Computed values

PBE run on WGeO4 (space group Pnna), biaxial ε_∥ = -1%, (010) plane finished: E(ε) − E(0) = 1.688 meV per atom, average in-plane stress (σ_xx + σ_yy)/2 (tensile > 0) = -1.652 GPa
MACE-MPA-0+D3(BJ) (machine-learned potential) run on InGaSSe (space group R3m), ε_[11-20] = +3%, uniaxial finished: E(ε) − E(0) = 5.124 meV per atom, σ (uniaxial, tension positive) = 2.047 GPa